Computed values

hybrid DFT (HSE06) gives Mo2RuAl (Immm, #71) a theoretical bandgap of 0.0 eV.
DFT (PBEsol) predicts that MnFe2Ni (R-3m, #166) (remark: doubtful) has a mean density of states in a window of roughly ±0.2 eV centred on EF of 1.291 states/eV per atom, a mean Fermi velocity ⟨vF⟩ of 2.922 10⁵ m/s, a spin polarization around the Fermi energy of -8.53 %, a Hill shear modulus of 136.1 GPa, an E_Hill of 338.6 GPa and a C11 of 450.8 GPa.
PET-OMat-S (machine-learned potential) predicts that Mg2Cd3HgS6 (P3m1) has a Hill shear modulus of 17.57 GPa, an E_Hill of 47.48 GPa, a C11 of 82.19 GPa, a C12 of 41.30 GPa, a C13 of 36.18 GPa and a C33 of 86.58 GPa.
hybrid DFT (HSE06) gives L12 TiPt3 (Pm-3m) (+1% uniaxial strain along [111]) (remark: without LO-TO splitting) a maximum zone-center phonon frequency (no LO-TO splitting) of 177 cm^-1.
hybrid DFT (HSE06) gives Ti4Mo (R-3m, #166) (remark: doubtful: it includes the strain energy of another functional's geometry) an enthalpy of formation of 0.0 eV/atom.
MS0 gives Al5P3Sb2 (R3m, #160) a me* of 0.35 m0.
AM05 gives Cu3Au-type Ni3Sn a frequency of the lowest Γ-point optical mode (negative values denote imaginary frequencies) of 150.3 cm^-1.
PBEsol+DMFT gives TiTaIn2 (P4/mmm, #123) a theoretical bandgap of 0.0 eV.
r2SCAN+rVV10 predicts that Pb2Sn2S3Te (Pmmm, #47) has an enthalpy of formation of -0.5 eV/atom.
optB88-vdW predicts that Al2Sn3SiO11 (P1) (remark: doubtful: it includes the strain energy of another functional's geometry) has a mixing enthalpy with respect to P-1 Al2Si4O11 and P-1 Al2Sn4O11 of 174.7 meV per atom.
DD-r2SCANH gives AgGaP2S6 (C2, #5) a theoretical bandgap of 2.3 eV.
DFT (r2SCAN) predicts that CdZnSi2P4 (I-4) has a V/N of 20 A^3/atom.